Simulation summary

compound; case; method; result; lab value
GaN; based on the r2SCAN crystal structure; QSGW; calculated band gap 4.24 eV; band gap = 3.45 eV (298 K, direct)
diamond cubic Sn; -; PBE0; lattice constant a 6.546 Å; a = 6.47 Å (α)